| compound | symmetry | functional | result |
|---|---|---|---|
| Ca$_2$Pb$_3$Bi$_2$O$_2$ | P$\bar{4}$m2 | vdW-DF-cx | elastic stiffness c33 58.43 GPa; elastic stiffness c44 16.62 GPa; ν$_{VRH}$ 0.334; longitudinal acoustic velocity (polycrystalline average) 3.110 km s⁻¹; speed of sound (shear waves, polycrystal) 1.554 km s⁻¹; θ$_D$ from elastic constants 174.8 K |
| CaMgGe | P6$_3$/mmc | GGA-PBEsol | elastic stiffness c33 45.53 GPa; elastic stiffness c44 44.24 GPa; isotropically averaged Drude plasma energy 2.589 eV; intraband plasma energy for polarisation parallel to the basal plane 2.629 eV; Drude plasma frequency for light polarized along c 2.505 eV; ⟨ρλ⟩ (orientational average) 48.48 10⁻¹⁶ Ω m² |
| MgPd$_2$Ga | P4/mmm | GGA-PBEsol | elastic stiffness c33 124.9 GPa; elastic stiffness c44 71.67 GPa; isotropically averaged Drude plasma energy 7.417 eV; intraband plasma energy for polarisation parallel to the basal plane 7.484 eV; Drude plasma frequency for light polarized along c 7.282 eV; ⟨ρλ⟩ (orientational average) 8.307 10⁻¹⁶ Ω m² |
| TiNb$_2$Rh$_3$ | P4/mmm | GGA-PBEsol | elastic stiffness c33 358.7 GPa; elastic stiffness c44 97.19 GPa; ν$_{VRH}$ 0.344; longitudinal acoustic velocity (polycrystalline average) 5.854 km s⁻¹; speed of sound (shear waves, polycrystal) 2.854 km s⁻¹; θ$_D$ from elastic constants 386.9 K |
| Ti4GeSiC2 | P-6m2 | GGA-PBEsol | elastic stiffness c33 328.7 GPa; elastic stiffness c44 143.5 GPa; ν$_{VRH}$ 0.210; longitudinal acoustic velocity (polycrystalline average) 8.133 km s⁻¹; speed of sound (shear waves, polycrystal) 4.925 km s⁻¹; θ$_D$ from elastic constants 693.0 K |
| Zr2Se3Te | P3m1 | HSE06+D3(BJ) | elastic stiffness c33 64.10 GPa; elastic stiffness c44 20.92 GPa; ν$_{VRH}$ 0.200 |
| Sc2SeP | P63/mmc | GGA-PBEsol | elastic stiffness c33 184.1 GPa; elastic stiffness c44 83.84 GPa; ν$_{VRH}$ 0.222; longitudinal acoustic velocity (polycrystalline average) 6.532 km s⁻¹; speed of sound (shear waves, polycrystal) 3.907 km s⁻¹; θ$_D$ from elastic constants 482.7 K |
| SrIrNiB$_2$ | I$\bar{4}$m2 | GGA-PBEsol | elastic stiffness c33 132.4 GPa; elastic stiffness c44 55.02 GPa; ν$_{VRH}$ 0.206; longitudinal acoustic velocity (polycrystalline average) 4.896 km s⁻¹; speed of sound (shear waves, polycrystal) 2.980 km s⁻¹; θ$_D$ from elastic constants 401.7 K |
| Sr$_2$NiAuP$_2$ | P$\bar{6}$m2 | HISS | elastic stiffness c33 113.5 GPa; elastic stiffness c44 37.46 GPa; ν$_{VRH}$ 0.368; longitudinal acoustic velocity (polycrystalline average) 4.130 km s⁻¹; speed of sound (shear waves, polycrystal) 1.885 km s⁻¹; θ$_D$ from elastic constants 227.6 K |
| CaNiAuSi$_2$ | I$\bar{4}$m2 | HSE12s | elastic stiffness c33 193.4 GPa; elastic stiffness c44 53.58 GPa; ν$_{VRH}$ 0.309; longitudinal acoustic velocity (polycrystalline average) 5.003 km s⁻¹; speed of sound (shear waves, polycrystal) 2.628 km s⁻¹; θ$_D$ from elastic constants 340.3 K |
| TaZr2S5Se | P3m1 | rVV10 | elastic stiffness c33 45.14 GPa; elastic stiffness c44 7.39 GPa; ν$_{VRH}$ 0.293 |
| RbScSbH | P3m1 | GGA-PBEsol | elastic stiffness c33 17.84 GPa; elastic stiffness c44 10.13 GPa; ν$_{VRH}$ 0.340; longitudinal acoustic velocity (polycrystalline average) 2.927 km s⁻¹; speed of sound (shear waves, polycrystal) 1.441 km s⁻¹; θ$_D$ from elastic constants 154.7 K |